Relaxed structures from a DFT study of interstitial H near the interface of HfO2 on In-terminated InAs(001)

They can include metastable forms and reference structures, such as a clean host or a free molecule. Learned potentials proposed many of the starting structures, and made any amorphous part.

A periodic cell (As40H3Hf42In48O95, charge -1), relaxed in HSE06:
228
Lattice="12.2171 0 0 0 12.2171 0 -0.5656 0.4822 28.2393" pbc="T T T"
O 0.895 0.74 0.051
In 5.899 3.288 0.232
In 12.053 2.768 0.261
In 8.625 6.897 0.407
In 9.309 11.896 0.466
In 2.87 0.125 0.743
In 2.752 6.539 0.78
As 10.672 7.964 1.625
As 1.229 4.63 1.741
As 7.398 4.908 1.72
As 7.375 10.782 1.797
As 10.4 1.611 1.862
As 4.579 1.687 1.937
As 4.546 8.029 1.868
As 1.33 10.702 2.047
In 11.925 6.235 3.22
In 2.922 3.247 3.279
In 8.895 3.304 3.27
In 9.047 9.289 3.267
In 6 0.119 3.435
In 12.033 0.141 3.39
In 5.927 6.346 3.375
In 2.931 9.287 3.514
As 1.394 1.709 4.83
As 10.482 4.73 4.833
As 1.312 7.681 4.829
As 7.502 1.721 4.874
As 4.391 4.786 4.853
As 7.522 7.822 4.867
As 10.48 10.841 4.878
As 4.464 10.852 4.974
In 12.062 9.289 6.335
In 2.896 0.194 6.403
In 9.008 0.178 6.413
In 5.942 3.244 6.356
In 12.076 3.223 6.353
In 2.851 6.255 6.414
In 8.998 6.266 6.391
In 6.012 9.323 6.448
As 4.44 1.721 7.9
As 10.576 1.685 7.895
As 7.457 4.758 7.904
As 4.432 7.777 7.896
As 10.547 7.785 7.893
As 1.399 10.8 7.863
As 1.333 4.753 7.95
As 7.53 10.855 7.974
In 5.95 0.179 9.435
In 9.047 3.247 9.377
In 2.941 3.261 9.426
In 2.939 9.31 9.438
In -0.144 12.3 9.384
In -0.169 6.319 9.491
In 5.931 6.272 9.456
In 9.067 9.285 9.481
As 1.407 1.652 10.814
As 7.524 1.728 10.863
As 4.381 4.819 11.015
As 10.482 4.804 10.969
As 1.4 7.836 11.02
As 7.476 7.777 10.978
As 10.692 10.717 10.986
As 4.488 10.799 10.959
In -0.085 3.223 12.28
In 9.048 12.307 12.264
In 6.066 3.321 12.392
In 2.891 12.351 12.36
In 8.96 6.308 12.593
In 2.869 6.353 12.626
In 6.012 9.296 12.577
In 0.038 9.338 12.739
As 10.541 1.71 13.627
As 4.537 1.654 13.659
As 7.741 10.768 13.895
As 1.327 4.631 13.997
As 7.417 4.777 14.139
As 10.631 7.671 14.152
As 4.352 7.944 14.187
As 1.594 11.015 14.209
H 7.589 1.548 14.363
In 6.094 12.388 15.136
In 3.142 3.15 15.209
In -0.273 0.393 15.285
In 8.676 2.663 15.263
In 11.564 5.54 15.475
In 5.622 6.077 15.522
In 9.408 9.485 15.618
In 3.276 9.727 15.941
O 10.141 4.119 16.041
O 11.095 10.801 16.004
O 3.969 4.86 16.095
O 5.182 10.809 16.229
O 6.443 1.559 16.622
O 2.613 1.744 16.568
O -0.222 1.918 16.829
H 8.287 9.296 16.913
O 9.308 1.776 17.157
O 1.572 9.281 17.307
O 10.912 8.355 17.592
O 11.762 5.387 17.671
O 5.607 6.314 17.677
O 8.417 6.549 17.659
Hf -0.283 10.115 17.718
Hf 10.66 3.235 17.785
O 4.113 9.061 17.823
Hf 1.41 1.712 18.031
Hf 3.863 5.256 18.104
Hf 5.659 10.379 18.184
O 0.783 11.936 18.296
Hf 5.76 1.777 18.386
O 4.607 3.331 18.404
Hf 10.225 6.732 18.486
O 7.497 11.401 18.536
O 2.23 3.914 18.575
O 10.087 10.924 18.571
O 4.82 12.24 18.575
O 2.282 6.529 18.689
Hf 9.023 0.528 18.756
Hf 7.074 6.823 19.006
O 6.909 8.894 18.976
O 9.711 4.581 19.122
Hf 2.557 8.672 19.075
O 0.056 3.107 19.188
O 7.514 2 19.343
Hf 0.735 5.171 19.427
O 10.004 2.114 19.627
O 2.527 1.26 19.694
O 0.434 9.627 19.665
Hf 8.631 9.983 19.704
O 2.879 10.546 19.834
O 9.011 7.787 19.864
O 11.728 6.858 19.974
O 4.306 5.103 20.093
O 7.218 5.08 20.095
O 4.324 7.905 20.201
Hf 3.387 3.21 20.282
Hf 8.443 3.499 20.314
O 5.335 10.437 20.28
Hf 1.201 11.524 20.37
O 4.948 1.863 20.519
Hf 4.205 12.078 20.526
O 11.708 12.535 20.587
O 8.995 11.849 20.711
O 2.085 4.936 20.996
Hf 11.505 2.386 21.087
O 1.807 7.862 21.096
O 10.202 9.547 21.229
Hf -0.083 8.435 21.252
O -0.326 4.531 21.403
Hf 3.426 6.52 21.422
O 6.871 7.314 21.463
Hf 5.593 8.898 21.52
O 7.66 9.772 21.708
O 1.222 2.542 21.804
O 2.594 12.18 21.854
O 5.781 12.342 21.945
O 9.692 3.241 21.98
O 6.925 3.296 22.042
Hf 8.857 7.974 22.005
O 8.854 5.87 22.061
Hf 10.547 11.523 22.068
O 0.365 10.453 22.169
O 3.688 2.962 22.334
Hf 6.88 5.311 22.327
O 4.987 5.665 22.527
Hf 5.465 1.97 22.622
O 11.163 1.187 22.706
O 10.837 7.466 22.652
Hf 10.532 5.103 22.812
O 4.178 8.083 22.793
Hf 1.387 4.476 22.886
Hf 2.284 1.472 23.229
Hf 7.133 11.409 23.172
O 2.705 5.888 23.319
O 5.579 10.094 23.26
O 9.01 12.268 23.393
O 0.054 5.642 23.833
Hf 9.813 1.945 23.98
O 8.589 8.074 23.976
O 4.048 1.062 24.099
O 6.678 1.069 24.105
O 11.052 3.527 24.133
O 10.818 10.638 24.053
O 1.818 3.168 24.334
O 6.852 5.345 24.348
O 0.996 0.43 24.366
Hf 4.496 6.159 24.433
Hf 0.696 10.602 24.364
Hf 4.238 9.26 24.57
O 9.81 5.752 24.687
O 0.364 8.6 24.716
O 2.72 10.587 24.726
Hf 10.573 7.836 24.801
O 8.372 3.023 24.907
O 7.748 10.548 24.981
O 5.736 7.822 25.073
O 3.168 7.654 25.278
O 4.107 4.541 25.405
O 10.617 0.951 25.527
Hf 11.561 4.818 25.719
Hf 7.464 8.587 25.718
Hf 9.603 11.204 25.675
Hf 8.236 4.879 25.882
Hf 6.994 1.821 25.964
O 9.684 9.134 26.046
Hf 3.889 12.254 26.003
Hf 1.324 7.381 26.118
O 5.019 10.438 26.071
O 1.352 5.348 26.192
O 11.514 6.828 26.248
Hf 0.325 1.009 26.301
Hf 2.524 3.68 26.29
O 0.201 11.119 26.328
O 2.411 1.454 26.494
O 0.241 3.133 26.587
O 8.075 6.763 26.622
O 8.215 0.495 26.674
O 5.269 1.247 26.684
O 6.886 3.642 26.976
O 10.016 4.357 26.972
H 2.875 6.713 27.427
O 6.923 8.909 27.664
O 10.085 11.174 27.689
O 0.994 8.452 27.768
O 3.5 11.506 27.872
O 3.389 4.063 27.977
In -0.391 10.04 28.195
In 5.183 10.12 28.22

A periodic cell (As40H3Hf42In48O95, charge -1), relaxed in HSE06:
228
Lattice="12.2171 0 0 0 12.2171 0 -0.5656 0.4822 28.2393" pbc="T T T"
O 0.852 0.742 0.028
In 12.011 2.772 0.233
In 5.898 3.295 0.227
In 8.617 6.895 0.408
In 9.286 11.902 0.481
In 2.855 0.147 0.697
In 2.726 6.546 0.782
As 10.653 7.97 1.633
As 1.196 4.633 1.728
As 7.378 4.916 1.725
As 7.346 10.788 1.802
As 10.375 1.624 1.866
As 4.554 1.696 1.926
As 4.519 8.037 1.871
As 1.322 10.728 2.028
In 11.902 6.236 3.221
In 2.889 3.252 3.265
In 8.86 3.305 3.28
In 9.017 9.295 3.267
In 5.959 0.124 3.433
In 12.007 0.145 3.38
In 5.894 6.35 3.373
In 2.894 9.298 3.509
As 1.356 1.721 4.822
As 10.445 4.741 4.835
As 4.347 4.794 4.848
As 1.275 7.696 4.837
As 7.449 1.731 4.885
As 7.483 7.834 4.864
As 10.447 10.852 4.875
As 4.421 10.863 4.977
In 12.034 3.231 6.348
In 12.012 9.297 6.346
In 2.842 0.201 6.398
In 8.968 0.185 6.41
In 5.878 3.253 6.367
In 2.815 6.264 6.418
In 8.963 6.287 6.386
In 5.963 9.326 6.445
As 4.353 1.74 7.916
As 10.529 1.7 7.894
As 1.28 4.767 7.949
As 7.402 4.788 7.888
As 4.38 7.795 7.909
As 10.5 7.793 7.914
As 1.342 10.82 7.872
As 7.487 10.854 7.967
In 9.001 3.29 9.347
In 5.881 0.172 9.395
In 2.861 9.315 9.449
In 12.016 12.316 9.398
In 2.832 3.259 9.459
In 5.898 6.299 9.461
In 12.017 6.33 9.51
In 9.009 9.291 9.5
As 7.456 1.754 10.79
As 1.279 1.682 10.895
As 4.43 10.812 10.943
As 4.316 4.842 10.988
As 10.422 4.82 10.973
As 7.451 7.763 11.025
As 10.653 10.714 10.998
As 1.32 7.87 11.056
In 8.969 12.323 12.155
In 5.974 3.304 12.317
In 2.827 12.35 12.347
In 11.962 3.236 12.388
In 2.803 6.352 12.614
In 5.941 9.296 12.558
In 9.041 6.378 12.66
In -0.105 9.278 12.849
As 4.435 1.71 13.655
As 10.319 1.669 13.723
As 7.6 10.904 13.821
As 1.244 4.682 14.01
As 7.339 4.749 14.065
As 4.317 7.929 14.175
As 1.554 11.013 14.189
As 10.397 7.873 14.357
In 5.907 12.387 15.121
In 3.045 3.211 15.218
In -0.269 0.415 15.293
In 8.689 2.929 15.363
In 11.557 5.776 15.477
In 5.61 6.083 15.52
In 3.255 9.704 15.944
O 10.255 4.244 16.011
In 9.117 10.357 15.954
O 11.216 10.778 15.986
O 3.937 4.897 16.081
O 5.138 10.803 16.232
O 6.528 1.612 16.48
O 2.548 1.756 16.541
H 8.967 12.097 16.571
O -0.286 1.862 16.878
H 8.271 9.169 16.868
O 9.188 2.144 17.222
O 1.616 9.244 17.302
O 11.007 8.297 17.648
O 11.805 5.404 17.71
O 5.644 6.308 17.66
O 8.451 6.514 17.69
Hf -0.251 10.051 17.715
Hf 10.726 3.346 17.787
O 4.144 9.02 17.814
Hf 1.393 1.668 18.047
Hf 3.882 5.275 18.096
Hf 5.665 10.347 18.2
Hf 5.808 1.783 18.292
O 4.665 3.34 18.345
O 0.827 11.907 18.311
Hf 10.253 6.731 18.537
O 10.123 10.848 18.525
O 7.498 11.375 18.544
O 4.871 12.259 18.525
Hf 9.034 0.529 18.574
O 2.28 3.937 18.569
O 2.312 6.54 18.711
Hf 7.101 6.807 19.016
O 6.911 8.877 19.002
Hf 2.594 8.665 19.09
O 0.115 3.108 19.189
O 9.771 4.589 19.182
O 7.525 1.941 19.297
Hf 0.778 5.174 19.446
O 10.045 2.074 19.574
O 2.59 1.291 19.67
O 0.495 9.595 19.675
Hf 8.653 10.005 19.704
O 2.924 10.568 19.784
O 9.025 7.791 19.88
O 11.758 6.845 20.027
O 4.361 5.112 20.07
O 7.266 5.052 20.095
Hf 3.447 3.209 20.242
O 4.343 7.915 20.208
Hf 8.471 3.438 20.276
O 5.351 10.452 20.271
Hf 1.23 11.477 20.383
O 5.017 1.88 20.468
Hf 4.236 12.113 20.486
O 9.064 11.858 20.602
O 11.77 12.533 20.585
O 2.141 4.912 20.998
Hf 11.523 2.372 21.062
O 1.842 7.85 21.127
O 10.228 9.546 21.235
Hf -0.051 8.422 21.278
O -0.289 4.522 21.401
Hf 3.465 6.507 21.425
O 6.888 7.31 21.462
Hf 5.622 8.904 21.515
O 7.679 9.793 21.72
O 1.227 2.526 21.813
O 2.633 12.17 21.828
O 9.709 3.235 21.947
O 5.784 12.343 21.943
O 6.968 3.272 22.029
Hf 8.876 7.987 22.013
Hf 10.546 11.535 22.024
O 8.876 5.89 22.081
O 0.392 10.443 22.172
O 3.712 2.923 22.3
Hf 6.916 5.294 22.302
O 5.017 5.625 22.52
Hf 5.493 1.969 22.606
O 11.173 1.186 22.691
O 10.852 7.471 22.67
Hf 10.558 5.103 22.795
O 4.225 8.052 22.798
Hf 1.415 4.457 22.876
Hf 2.303 1.454 23.21
Hf 7.129 11.412 23.197
O 2.737 5.87 23.315
O 5.581 10.088 23.258
O 8.991 12.294 23.291
O 0.078 5.626 23.822
Hf 9.8 1.945 23.937
O 8.597 8.083 23.988
O 10.806 10.661 24.036
O 4.057 1.052 24.104
O 6.682 1.07 24.114
O 11.044 3.524 24.117
O 1.852 3.151 24.326
O 6.87 5.343 24.337
O 1.016 0.424 24.364
Hf 4.53 6.15 24.423
Hf 0.679 10.601 24.357
Hf 4.239 9.251 24.567
O 9.826 5.748 24.683
O 0.363 8.599 24.714
O 2.709 10.565 24.728
Hf 10.575 7.83 24.81
O 8.377 3.022 24.904
O 7.776 10.563 24.992
O 5.75 7.823 25.083
O 3.181 7.641 25.273
O 4.13 4.539 25.407
O 10.604 0.956 25.497
Hf 11.575 4.814 25.701
Hf 7.473 8.595 25.723
Hf 9.636 11.206 25.704
Hf 8.244 4.882 25.867
Hf 7.002 1.826 25.972
Hf 3.895 12.254 25.996
Hf 1.335 7.38 26.11
O 9.706 9.135 26.061
O 5.024 10.439 26.061
O 1.368 5.346 26.176
O 11.529 6.817 26.247
Hf 0.312 1.022 26.278
Hf 2.536 3.682 26.281
O 0.136 11.125 26.311
O 2.408 1.442 26.52
O 0.25 3.133 26.569
O 8.087 6.766 26.62
O 8.224 0.502 26.684
O 5.273 1.246 26.686
O 6.895 3.65 26.976
O 10.032 4.347 26.967
H 2.864 6.717 27.434
O 6.919 8.911 27.668
O 10.068 11.172 27.72
O 0.988 8.46 27.757
O 3.497 11.497 27.865
O 3.388 4.068 27.973
In -0.404 10.036 28.199
In 5.171 10.118 28.217

A periodic cell (As80H5Hf84In96O190, charge +1), relaxed in HSE06:
455
Lattice="12.2171 12.2171 0 -12.2171 12.2171 0 -0.5656 0.4822 28.2393" pbc="T T T"
O 0.9 12.961 0.037
O -11.182 12.937 0.09
In -6.321 15.488 0.232
In 5.886 15.507 0.233
In -0.157 14.978 0.256
In 0.104 2.669 0.44
In -3.598 6.888 0.4
In -3.614 19.1 0.404
In -2.906 11.891 0.476
In 9.323 11.922 0.452
In 2.87 12.339 0.736
In 2.784 6.548 0.756
In 2.738 18.745 0.767
In -9.3 12.248 0.877
As -1.55 7.945 1.62
As -1.567 20.166 1.618
As -4.831 4.906 1.719
As 1.218 16.844 1.742
As -4.841 17.116 1.727
As 1.307 4.653 1.813
As -4.839 10.781 1.808
As 7.382 10.808 1.779
As -7.691 8.014 1.867
As 4.547 8.038 1.873
As -1.82 13.83 1.862
As 10.436 13.835 1.853
As 4.572 13.9 1.935
As 1.329 10.703 2.041
As -7.611 13.888 1.971
As 1.298 22.862 2.094
In -0.301 6.236 3.233
In -0.311 18.444 3.218
In 2.966 3.228 3.333
In -3.173 9.275 3.264
In 9.028 9.29 3.251
In -3.341 15.507 3.274
In 2.907 15.453 3.273
In 8.898 15.516 3.251
In -6.307 6.336 3.372
In 5.912 6.343 3.378
In -0.199 12.349 3.384
In 5.994 12.334 3.432
In 12.007 12.335 3.414
In 2.917 9.281 3.513
In -6.195 12.322 3.469
In 2.925 21.463 3.544
As 1.381 1.695 4.833
As -1.746 4.72 4.829
As 1.306 7.678 4.845
As 1.373 13.919 4.825
As -1.758 16.941 4.833
As 4.399 4.791 4.892
As -4.71 7.813 4.861
As 7.507 7.822 4.861
As -1.747 10.83 4.881
As 10.453 10.821 4.892
As -4.722 13.937 4.916
As 7.495 13.938 4.869
As 4.367 16.998 4.851
As 1.29 19.873 4.853
As -7.765 10.841 4.981
As 4.45 10.848 4.97
In -0.159 3.213 6.345
In -0.173 9.283 6.344
In -0.163 15.434 6.342
In 5.916 15.454 6.343
In -0.177 21.495 6.344
In 2.834 6.246 6.435
In -3.237 6.255 6.377
In -6.22 9.305 6.443
In 5.989 9.311 6.439
In -9.343 12.397 6.4
In -3.216 12.372 6.428
In 2.869 12.399 6.389
In 8.985 12.385 6.413
In -6.296 15.452 6.397
In -3.242 18.48 6.385
In 2.835 18.453 6.43
As -1.66 1.678 7.892
As -1.691 7.763 7.896
As 4.413 7.776 7.914
As 1.382 10.794 7.875
As -7.842 13.941 7.927
As -1.649 13.892 7.901
As 4.393 13.939 7.892
As -4.782 16.987 7.923
As 7.426 16.977 7.889
As -1.699 19.993 7.903
As 4.406 19.997 7.906
As 1.376 23.015 7.871
As 1.301 4.741 7.96
As -4.708 10.828 7.986
As 7.502 10.839 7.973
As 1.299 16.959 7.96
In -3.207 3.242 9.342
In -9.307 9.314 9.444
In -0.152 12.3 9.39
In -6.323 12.368 9.399
In 5.894 12.376 9.393
In -3.182 15.466 9.352
In 2.885 15.457 9.431
In 5.91 18.488 9.446
In -0.157 24.525 9.383
In 2.849 3.237 9.471
In -0.195 6.302 9.499
In 5.905 6.275 9.477
In -3.181 9.239 9.482
In 2.905 9.294 9.45
In -0.186 18.541 9.492
In -3.186 21.487 9.481
As -4.728 13.927 10.806
As 7.467 13.936 10.808
As -10.913 13.873 10.92
As 1.361 13.867 10.877
As -1.79 4.788 10.963
As 4.328 4.814 11.02
As -4.776 7.752 11.018
As 1.366 7.816 11.04
As -1.538 10.683 10.968
As -7.772 10.817 10.979
As 4.455 10.799 10.961
As -1.77 17.023 10.969
As 4.339 17.039 10.992
As -4.768 19.996 11.024
As 1.36 20.072 11.03
As -1.551 22.936 10.97
In -3.272 12.219 12.155
In 8.974 12.282 12.177
In -6.211 15.487 12.307
In -0.156 15.461 12.307
In 6.003 15.514 12.32
In -0.268 3.193 12.377
In 2.872 12.334 12.382
In -9.359 12.361 12.406
In -3.287 6.255 12.607
In -6.233 9.318 12.572
In 5.983 9.33 12.587
In -3.25 18.525 12.603
In 2.857 18.59 12.599
In 2.811 6.317 12.655
In -0.001 9.319 12.747
In 0.003 21.593 12.737
As -1.751 13.798 13.577
As -7.683 13.892 13.722
As 4.517 13.88 13.684
As 10.234 13.923 13.736
As -4.444 10.736 13.917
As 7.728 10.814 13.908
As 1.27 4.57 14.017
As 1.317 16.875 13.975
As -4.892 16.95 14.095
As 7.34 16.902 14.137
As -1.621 7.635 14.156
As 4.339 7.932 14.175
As -7.897 7.964 14.181
As 1.561 10.993 14.218
As -10.701 11.055 14.241
As -1.608 19.934 14.164
In -6.228 12.22 15.052
In 6.018 12.348 15.132
In -3.249 15.196 15.108
In 3.098 15.396 15.202
In -0.396 0.431 15.299
In -0.295 12.579 15.315
In -9.087 15.404 15.28
In -0.674 5.528 15.494
In 8.531 14.948 15.503
In -0.503 17.933 15.529
In 5.588 18.303 15.497
In -6.646 18.305 15.568
In -2.756 9.374 15.749
In -2.824 21.715 15.669
In 3.257 9.681 15.944
In -9.01 9.704 15.96
O -1.114 10.76 16.011
O -1.908 16.458 16.026
O -1.164 23.041 16.043
O -2.131 4.147 16.118
O 3.834 4.988 16.074
O 3.913 17.118 16.064
O -7.103 10.784 16.233
O 5.16 10.808 16.222
O 6.679 13.901 16.456
O 2.505 13.971 16.514
O -5.58 13.573 16.604
O -9.536 13.93 16.598
H -4.607 13.705 16.706
O -0.181 1.985 16.799
H -4.028 9.335 16.904
H 8.209 9.323 16.906
O -0.322 14.062 16.873
O -3.047 14.125 17.085
O 9.391 13.958 17.216
O 1.574 9.225 17.312
O 1.55 21.48 17.323
O -1.351 8.356 17.56
O 5.599 18.548 17.645
O -1.325 20.586 17.566
O -0.438 5.393 17.673
O 5.605 6.322 17.703
O -3.809 6.553 17.652
Hf -0.255 10.1 17.726
O -0.42 17.654 17.698
O -3.788 18.779 17.663
Hf -0.287 22.349 17.74
Hf -1.527 3.248 17.83
O -8.125 9.077 17.84
O 4.134 9.058 17.815
Hf -1.555 15.498 17.79
Hf -10.794 13.921 18.014
Hf 1.374 13.912 18.032
O -7.358 15.614 17.996
Hf 3.911 5.181 18.14
Hf 3.85 17.498 18.074
Hf -6.574 10.38 18.197
Hf 5.683 10.373 18.175
O -11.46 11.943 18.286
O 0.789 11.909 18.283
Hf 5.838 14.033 18.29
O 4.655 15.551 18.286
Hf -2.012 6.72 18.499
O -2.129 10.921 18.542
O -4.713 11.412 18.529
O 7.522 11.424 18.544
O 4.897 12.289 18.491
Hf -6.478 14.023 18.454
Hf -1.981 18.979 18.502
O 2.294 3.83 18.608
O 10.101 10.914 18.621
O -7.414 12.258 18.556
O 2.247 16.141 18.559
O 2.297 6.491 18.724
O 2.286 18.762 18.701
Hf -3.156 12.726 18.765
Hf 9.071 12.734 18.825
Hf -5.163 6.826 18.993
O -5.321 8.903 18.98
O 6.919 8.906 18.984
Hf -5.13 19.05 19.01
O -2.487 4.611 19.144
Hf 2.585 8.659 19.079
O -2.5 16.819 19.109
Hf 2.544 20.897 19.103
O 0.082 3.13 19.208
O 0.059 15.338 19.157
O -4.706 14.222 19.328
O 7.546 14.264 19.291
Hf 0.759 5.215 19.401
Hf 0.751 17.404 19.447
O 2.57 13.497 19.641
O -2.209 14.347 19.578
O -2.196 2.151 19.671
O 0.436 9.609 19.666
Hf -3.594 9.979 19.698
Hf 8.628 9.986 19.74
O -9.747 13.423 19.711
O 0.43 21.855 19.68
O 2.883 10.567 19.766
O -3.213 7.794 19.852
O -9.349 10.56 19.857
O -3.198 20.025 19.872
O -0.476 6.853 19.97
O 4.333 17.317 20.04
O -0.483 19.1 19.988
O -5 5.094 20.07
O -7.951 17.136 20.125
O -4.999 17.307 20.086
O -7.896 7.916 20.197
O 4.348 7.856 20.177
O 5.313 10.445 20.236
Hf 3.436 15.43 20.224
O -6.894 10.456 20.269
Hf -3.773 15.731 20.302
Hf 8.447 15.744 20.336
Hf -11.024 11.549 20.39
Hf 1.206 11.492 20.386
O 5.017 14.108 20.417
O -7.354 14.16 20.424
Hf -8.034 12.089 20.519
Hf 4.218 12.121 20.451
Hf -9.068 15.365 20.474
O -0.487 12.545 20.556
O 11.699 12.555 20.598
O -3.2 11.876 20.661
O 8.99 11.867 20.754
O 2.036 4.973 21.032
O 2.119 17.134 20.986
Hf -0.704 2.416 21.11
O 1.827 7.874 21.092
Hf -0.701 14.605 21.076
O 1.81 20.084 21.106
O -2.015 9.556 21.213
Hf -0.073 8.431 21.265
Hf -0.08 20.67 21.279
O -2.019 21.782 21.264
Hf 3.439 6.493 21.412
O -0.312 16.761 21.377
Hf 3.435 18.732 21.409
O -0.328 4.516 21.47
O -5.353 7.325 21.463
Hf -6.628 8.908 21.515
Hf 5.592 8.909 21.506
O -5.348 19.537 21.466
O 1.334 2.575 21.749
O -4.56 9.797 21.688
O 7.648 9.777 21.699
O 2.62 12.181 21.804
O 1.208 14.751 21.797
O -9.616 12.212 21.877
O 5.78 12.349 21.896
O -6.417 12.404 21.88
O -2.513 15.467 21.946
O -2.527 3.251 22.006
O -3.37 5.871 22.038
Hf -3.364 7.981 22.005
O -5.275 15.515 22.018
O 6.936 15.525 22.017
O -3.362 18.088 22.05
Hf -3.361 20.192 22.022
Hf -1.666 11.53 22.061
Hf 10.562 11.541 22.105
O 0.37 10.452 22.155
O 0.372 22.69 22.179
Hf -5.347 5.324 22.324
O 3.702 15.129 22.265
Hf -5.336 17.534 22.327
O -8.493 15.175 22.433
O 4.968 17.85 22.489
O -7.235 17.875 22.521
O -1.389 7.47 22.638
Hf -6.722 14.203 22.629
Hf 5.483 14.182 22.587
O -1.023 1.223 22.726
O -1.055 13.405 22.682
O -1.382 19.684 22.657
Hf -1.71 5.113 22.844
O -8.014 8.067 22.79
O 4.186 8.082 22.767
Hf -1.674 17.329 22.799
Hf 1.345 4.534 22.947
Hf 1.398 16.693 22.875
O -6.671 10.135 23.229
O 5.571 10.109 23.238
Hf -5.095 11.425 23.173
Hf 7.132 11.422 23.166
Hf 2.294 13.678 23.207
O 2.7 5.911 23.319
O -3.223 12.291 23.326
Hf -9.912 13.689 23.298
O 2.708 18.109 23.302
O 9.023 12.283 23.416
O 0.061 17.855 23.82
O 0.021 5.689 23.884
O -3.639 8.094 23.963
O -1.405 10.668 24.035
Hf -2.404 14.165 23.964
Hf 9.825 14.178 24.012
O -3.636 20.291 23.98
O -8.148 13.241 24.102
O -5.544 13.296 24.101
O 4.055 13.276 24.074
O 6.671 13.285 24.077
O -1.165 15.745 24.108
O -1.39 22.87 24.068
O -1.169 3.549 24.175
O 1.771 3.181 24.339
O -5.433 5.38 24.327
O 0.996 12.645 24.344
O 1.848 15.38 24.306
O -5.376 17.557 24.34
Hf 4.5 6.168 24.434
Hf 0.687 10.601 24.377
O -11.246 12.646 24.372
Hf 4.52 18.379 24.412
Hf 0.704 22.818 24.392
Hf -7.978 9.267 24.569
Hf 4.233 9.263 24.554
O -2.443 5.778 24.68
O 0.347 8.597 24.707
O -9.496 10.595 24.738
O 2.714 10.589 24.709
O -2.407 17.967 24.673
O 0.356 20.815 24.71
Hf -1.656 7.828 24.802
Hf -1.651 20.055 24.812
O -3.847 15.238 24.894
O 8.343 15.254 24.878
O -4.467 10.573 24.963
O 7.74 10.553 24.965
O -6.479 7.847 25.062
O 5.733 7.826 25.058
O 3.16 7.659 25.264
O 3.171 19.877 25.266
O -8.133 16.776 25.412
O 4.102 16.774 25.394
O -1.603 13.167 25.505
O 10.634 13.172 25.546
Hf -4.76 8.607 25.722
Hf 7.454 8.597 25.722
Hf -2.606 11.21 25.689
Hf 9.595 11.217 25.674
Hf -0.659 17.033 25.706
Hf -0.726 4.82 25.789
Hf -4.013 4.887 25.897
Hf 6.982 14.041 25.947
Hf -3.975 17.096 25.881
O -2.54 9.143 26.034
Hf 3.883 12.249 25.985
Hf -8.317 12.258 26.026
Hf -5.211 14.041 25.974
O -2.544 21.361 26.046
Hf 1.31 7.367 26.105
O -7.193 10.435 26.075
O 5.015 10.431 26.055
Hf 1.331 19.591 26.105
O 1.317 5.338 26.223
O 1.349 17.56 26.176
O -0.704 19.039 26.243
Hf 2.513 3.688 26.299
O -0.729 6.841 26.272
O 0.185 11.119 26.319
Hf -11.868 13.22 26.318
Hf 0.33 13.234 26.286
Hf 2.529 15.899 26.274
O -9.8 13.694 26.403
O 0.231 23.339 26.352
O 2.408 13.669 26.469
O -4.177 6.783 26.608
O 0.235 15.346 26.566
O -4.147 18.981 26.612
O 0.196 3.125 26.652
O -3.992 12.71 26.677
O 8.216 12.723 26.656
O 5.266 13.45 26.663
O -6.937 13.472 26.694
O -2.314 4.417 26.939
O -5.324 15.858 26.976
O 6.851 15.852 26.961
O -2.206 16.571 26.956
H 2.888 6.701 27.404
H 2.871 18.923 27.417
O -5.29 8.923 27.671
O 6.907 8.903 27.663
O -2.129 11.169 27.696
O 10.099 11.189 27.683
O 1.001 8.445 27.754
O 0.99 20.662 27.756
O -8.706 11.508 27.889
O 3.495 11.504 27.856
O -8.836 16.249 27.988
O 3.379 16.272 27.968
In -0.391 10.026 28.202
In -7.027 10.109 28.233
In 5.181 10.133 28.215
In -0.399 22.238 28.2
